Crystal & Space group & Case & Functional & Remark & Result \\
\hline
TaS$_{2}$ & - & point defect v$_{\mathrm{Ta}}^{0}$ in a sheet, cell size N$_{atoms}$ = 36 & GGA-PBEsol & doubtful & density of states within about 0.4 eV of the Fermi level 0.596 states/eV per atom \\
tetragonal Ti$_{6}$GaAlC$_{2}$ & P4/mmm, no. 123 & point defect Mg$_{\mathrm{Ti}}$ (site 3 of 3), 16.7% Mg doping & r2SCAN+rVV10 & - & density of states within about 0.4 eV of the Fermi level 0.642 states/eV per atom \\
WN & P63mc & P substituting for N, 1 in 18 & r²SCAN & - & density of states within about 0.4 eV of the Fermi level 0.489 states/eV per atom \\
cubic TiNbCo$_{4}$ & F$\bar{4}$3m, no. 216 & - & r2SCAN+rVV10 & - & density of states within about 0.4 eV of the Fermi level 1.186 states/eV per atom; spin polarisation near the Fermi level 4.64 %; largest spin moment on one atom 1.488 μB \\
hcp Ag & - & point defect B$_{\mathrm{Ag}}$, substituted fraction x = 1/36 & GGA-PBEsol & - & density of states within about 0.4 eV of the Fermi level 0.286 states/eV per atom \\
A15 Nb3Al & Pm-3n & - & GGA-PBEsol & - & density of states within about 0.4 eV of the Fermi level 1.265 states/eV per atom \\
TaW3Se4Te4 & P3m1 & neutral Se vacancy (site 3 of 4), 36-atom cell & r2SCAN+rVV10 & - & density of states within about 0.4 eV of the Fermi level 0.339 states/eV per atom \\
monoclinic TiMoGe$_{2}$Si$_{2}$ & C2, no. 5 & - & r²SCAN & - & density of states within about 0.4 eV of the Fermi level 0.360 states/eV per atom \\
HfTi3N4 & R-3m & neutral Ti vacancy (site 1 of 2), 32-atom cell & r²SCAN & doubtful: the average over energy may be far from the value at the Fermi level itself, and can even change the other way & density of states within about 0.4 eV of the Fermi level 0.374 states/eV per atom \\
monoclinic Nb$_{2}$W$_{2}$CN$_{3}$ & Pm, no. 6 & point defect v$_{\mathrm{N}}^{0}$ (site 1 of 3), cell size N$_{atoms}$ = 24 & GGA-PBEsol & - & density of states within about 0.4 eV of the Fermi level 0.316 states/eV per atom \\
HfGeSe3S & - & sheet & r2SCAN+rVV10 & - & density of states within about 0.4 eV of the Fermi level 0.198 states/eV per atom \\
Hf4C3N & R-3m & - & r²SCAN & - & density of states within about 0.4 eV of the Fermi level 0.129 states/eV per atom \\
cubic Ti$_{4}$C$_{3}$N & Pm$\bar{3}$m, no. 221 & point defect F$_{\mathrm{N}}$, substituted fraction x = 1/4 & GGA-PBE & - & density of states within about 0.4 eV of the Fermi level 0.272 states/eV per atom \\
tetragonal LuH$_{2}$ & I4/mmm, no. 139 & -2% biaxial strain in the (001) plane & optB88-vdW & - & density of states within about 0.4 eV of the Fermi level 0.192 states/eV per atom \\
hexagonal Sc$_{5}$Si$_{3}$ & P6$_{3}$/mcm, no. 193 & - & TPSS & - & density of states within about 0.4 eV of the Fermi level 0.657 states/eV per atom \\
tetragonal Au$_{2}$Mg & I4/mmm, no. 139 & point defect Zn$_{\mathrm{Mg}}$, 20% Zn doping & GGA-PBEsol & - & density of states within about 0.4 eV of the Fermi level 0.289 states/eV per atom \\
orthorhombic TaNb$_{4}$N$_{5}$ & Amm2, no. 38 & point defect Zr$_{\mathrm{Nb}}$ (site 1 of 4), 12.5% Zr doping & GGA-PBE & - & density of states within about 0.4 eV of the Fermi level 0.220 states/eV per atom \\
θ-TaN & P$\bar{6}$m2, no. 187 & point defect N$_{\mathrm{i}}^{0}$, cell size N$_{atoms}$ = 36 & GGA-PBE & - & density of states within about 0.4 eV of the Fermi level 0.106 states/eV per atom \\
Ni6In2BiSb & Pmm2 & Mn substituting for Ni (next to 1 Bi, 2 In, 6 Ni and 2 Sb), 16.7% Mn & GGA-PBE & - & density of states within about 0.4 eV of the Fermi level 0.689 states/eV per atom; spin polarisation near the Fermi level -15.46 %; net spin moment of the cell 3.127 μB; largest spin moment on one atom 2.510 μB \\
tetragonal Be$_{3}$MnCoZn$_{3}$ & P$\bar{4}$m2, no. 115 & - & GGA-PBE & - & density of states within about 0.4 eV of the Fermi level 0.479 states/eV per atom; spin polarisation near the Fermi level 3.13 %; largest spin moment on one atom 1.957 μB \\
monoclinic Hf$_{2}$Ta$_{3}$C$_{5}$ & C2/m, no. 12 & point defect v$_{\mathrm{C}}^{0}$ (site 1 of 3), cell size N$_{atoms}$ = 30 & GGA-PBE & - & density of states within about 0.4 eV of the Fermi level 0.274 states/eV per atom \\
hexagonal Ta$_{2}$WMoN$_{4}$ & P$\bar{6}$m2, no. 187 & point defect Nb$_{\mathrm{W}}$, substituted fraction x = 1/4 & GGA-PBE & - & density of states within about 0.4 eV of the Fermi level 0.315 states/eV per atom \\
rhombohedral TaNbCN & R3m, no. 160 & point defect Ta$_{\mathrm{Nb}}^{0}$, cell size N$_{atoms}$ = 28 & rev-vdW-DF2 & - & density of states within about 0.4 eV of the Fermi level 0.307 states/eV per atom \\
trigonal AlBNSb & P3m1, no. 156 & - & LDA & - & density of states within about 0.4 eV of the Fermi level 0.103 states/eV per atom \\